Simulation summary

| crystal | system | functional | remark | d_min(F_ads-Hf_surf) [angstrom] | d_min(Mo_ads-O_surf) [angstrom] | shortest O-H···F hydrogen bond length, from surface H to acceptor F [angstrom] | maximum change in Mo–F bond length upon adsorption [angstrom] |
|---|---|---|---|---|---|---|---|
| MoF6 adsorbed on hydroxylated monoclinic HfO2(001), with 7.6 bridging OH per nm² | coverage 0.95 per nm², intact | r2SCAN+rVV10 | at best metastable, as a reacted form is lower in r2SCAN+rVV10 | 2.16 | 1.88 | 1.66 | 0.280 |